| crystal | symmetry | system | functional | remark | result |
|---|---|---|---|---|---|
| skippenite (Bi₂Se₂Te) | - | neutral bismuth-on-selenium antisite, 35-atom cell | HSE06 hybrid DFT | doubtful | net spin moment of the cell 1 μB |
| Al2InN3 | Cmc21 | neutral N vacancy (3-fold site), 48-atom cell | r2SCAN+D3(BJ) | doubtful: the moment doesn't fit the electron count, so bands are partly filled on this k-mesh | net spin moment of the cell 0.555 μB; largest spin moment on one atom 0.031 μB |
| ordered Ga₀.₆Al₀.₄As | P1, No. 1 | neutral arsenic vacancy (site 3 of 5), 30-atom cell | optB86b-vdW | doubtful: the moment doesn't fit the electron count, so bands are partly filled on this k-mesh | net spin moment of the cell 0.778 μB; largest spin moment on one atom 0.051 μB |
| ordered WS₁.₅Te₀.₅ | P3m1, No. 156 | neutral sulfur vacancy (site 3 of 3), 24-atom cell | DFT (PBE) | doubtful | net spin moment of the cell 0.115 μB; largest spin moment on one atom 0.040 μB |